Within DFT (PBEsol), In5ScN6 [Cm, monoclinic] is found to have an enthalpy of formation of -0.33 eV atom⁻¹.
Within PBE+D3(BJ), Re2SSe3 [P3m1, trigonal] is found to have an enthalpy of formation of -0.17 eV atom⁻¹.
TaCuCo2 [P4/mmm, tetragonal] was studied in DFT (PBE), where its enthalpy of formation equals -0.12 eV atom⁻¹.
CuAl2O4 [Fd-3m] was studied in MACE-MPA-0 (machine-learned potential), where its enthalpy of formation equals -2.41 eV atom⁻¹. Experiment gives it a formation enthalpy of -1823 kJ/mol (298 K).
Hf2CO [R-3m, rhombohedral] was studied in DFT (PBEsol), where its enthalpy of formation equals -1.86 eV atom⁻¹.
Within PET-OMAD-S (machine-learned potential), Cs2Mg5Sn3 [I4/mmm, tetragonal] is found to have an enthalpy of formation of -0.25 eV atom⁻¹.
ZrCoP [P-62m, hexagonal] was studied in PW91 (remark: doubtful: it includes the strain energy of another functional's geometry), where its enthalpy of formation equals -1.09 eV atom⁻¹.
ZrTaNb2N4 [R-3m, rhombohedral] was studied in DFT-LDA (remark: doubtful: it includes the strain energy of another functional's geometry), where its enthalpy of formation equals -1.83 eV atom⁻¹.
Within TPSS, Sr2AlNbO6 (strontium aluminum niobate) [P4/mmm, tetragonal] (remark: doubtful: it includes the strain energy of another functional's geometry) is found to have an enthalpy of formation of -2.96 eV atom⁻¹.
Within r2SCAN+SOC, SiGe [P21, monoclinic] (remark: doubtful: it includes the strain energy of another functional's geometry) is found to have an enthalpy of formation of 0.01 eV atom⁻¹.
Within PBE+D3(BJ), Mg2GeO2S2 [Cm, monoclinic] (remark: doubtful: it includes the strain energy of another functional's geometry) is found to have an enthalpy of formation of -1.53 eV atom⁻¹.
A 2D form of MoWSe4 was studied in DFT-LDA, where its enthalpy of formation equals -0.62 eV atom⁻¹.